Simulation summary

ordered TiNBr0.5I0.5 [#25]
functional: HSE06+D3(BJ)
energy of formation: -1.57 eV per atom

Sr2TcO4 [I4/mmm]
functional: DFT-LDA
energy of formation: -2.71 eV per atom

ordered MgS0.5Se0.5 [#69]
functional: PET-MAD-S 1.6 (machine-learned potential)
energy of formation: -1.58 eV per atom

ScInPbBr6 [#149]
functional: DFT-LDA
remark: doubtful: it includes the strain energy of another functional's geometry
energy of formation: -1.46 eV per atom